First-principles data

[r²SCAN] hexagonal TiZrOSe (space group P6̄m2, #187): volume = 15 Å³ per atom
[PET-OMat-S (machine-learned potential)] monoclinic NbP₂ (space group C2/m, #12), biaxial ε∥ = -0.5%, (001) plane: volume = 16 Å³ per atom
[GGA-PBEsol] Ba2Bi2O2S3 (space group C2/m): volume = 24 Å³ per atom
[MS1] tetragonal Sn₂PdSrSi (space group I4mm, #107): volume = 23 Å³ per atom
[r²SCAN] cubic Zn₂MgBa (space group Fm3̄m, #225): volume = 26 Å³ per atom
[GGA-PBEsol] monoclinic ScInGe₂O₇ (space group C2, #5): volume = 13 Å³ per atom
[rev-vdW-DF2] orthorhombic In₂NaI₃ (space group Immm, #71): volume = 40 Å³ per atom
[r²SCAN] Na3LiZn2Ge2Se8 (space group P1): volume = 26 Å³ per atom
[BEEF-vdW] trigonal In₂AuNi (space group P3̄m1, #164): volume = 21 Å³ per atom
[HSE06] orthorhombic Al₃GaP₂As₂ (space group Cmm2, #35): volume = 22 Å³ per atom
[MS-B86bl] trigonal TiSi₃C₄ (space group P3m1, #156), +2.4% strain applied along the [0001] axis: volume = 11 Å³ per atom
[r²SCAN] tetragonal Ca₂SrBaAs₂O (space group I4mm, #107): volume = 26 Å³ per atom
[HSE06] monoclinic Al₂In₆P₅As₃ (space group Cm, #8): volume = 25 Å³ per atom
[PET-MAD-S 1.6 (machine-learned potential)] triclinic SnIn₂Se₅ (space group P1, #1): volume = 33 Å³ per atom
[r²SCAN] SrAlPt2Sn (space group I-4m2): volume = 22 Å³ per atom
[LDA] CdZnTe2 (space group R3m): volume = 31 Å³ per atom
[LAK] Rb2CaCl2I2 (space group I4/mmm): volume = 38 Å³ per atom
[r2SCANh] zincblende AlP (space group F4̄3m, #216), biaxial ε∥ = -1%, (110) plane: volume = 20 Å³ per atom
[GGA-PBEsol] SrN6 (space group Fddd): volume = 15 Å³ per atom
[GGA-PBEsol] tetragonal AgPt₂Sc (space group I4/mmm, #139): volume = 16 Å³ per atom
[rVV10] monoclinic TiSnO₃ (space group P2₁/m, #11), biaxial ε∥ = -1.2%, (010) plane: volume = 15 Å³ per atom
[GGA-PBEsol] rhombohedral MnTi₃Hf₂ (space group R3̄m, #166): volume = 17 Å³ per atom
[GGA-PBEsol] monoclinic HfTlS₂Cl (space group P2₁/m, #11), -1.5% strain applied along the [010] axis: volume = 25 Å³ per atom
[MACE-MPA-0 (machine-learned potential)] tetragonal AuNb₄ (space group I4/m, #87): volume = 18 Å³ per atom